First-principles data

| compound | symmetry | case | theory | remark | result |
|---|---|---|---|---|---|
| YSi2 | P6/mmm | Bi substituting for Si, 1 in 16 | rVV10 | doubtful: it includes the strain energy of another functional's geometry | ΔE_sub 1.8 eV |
| Ga9ZnMg2 | P4/mmm, #123 | Al dopant on a Ga site (site 3 of 4), 1 out of 18 | DFT (r2SCAN) | - | D(E) averaged from about 0.4 eV below to about 0.4 eV above EF 0.318 states/eV per atom |
| Hf2ZrSn2Se10 | P-1 | S substituting for Se (next to 1 Hf and 2 Sn), 1 in 20 | HSE06+D3(BJ) | - | computed maximum gap around the Fermi energy 0.561 eV; computed E_gap (HOMO-LUMO) 0.561 eV |
| Sn2GaTi6 | P31m, #157 | neutral Ga on the Sn site, 27-atom host supercell | DFT (LDA) | - | D(E) averaged from about 0.4 eV below to about 0.4 eV above EF 1.045 states/eV per atom |